PtRh₆Mg (C2/m) was studied in r2SCAN, where its shortest distance from Rh to its first shell of neighbours equals 2.677 Å and its longest distance from Rh to its first shell of neighbours equals 2.753 Å. Rh2Pt4In7Sn (Pm) was studied in r2SCAN, where its shortest distance from Rh to its first shell of neighbours equals 2.721 Å and its longest distance from Rh to its first shell of neighbours equals 2.782 Å.